DFT results

crystal  symmetry  system  measured  theory  result
SrNi<sub>5</sub>  Pnma, #62  -  -  r²SCAN  energy of formation 0.03 eV per atom
ZrCoPd2  Pc  -  -  r²SCAN  density 9.97 g/cm³; energy above competing phases 82 meV/atom; cohesive energy 5.21 eV/atom; states at Fermi level 0.27 per eV per atom
NaAgZr<sub>2</sub>N<sub>2</sub>S<sub>2</sub>  Pm, #6  (001)-oriented surface  -  r²SCAN  surface energy 0.36 J/m²
B1 ZnO  -  -  density 6.91 g/cm³ (rock salt)  r2SCAN+U  density 6.96 g/cm³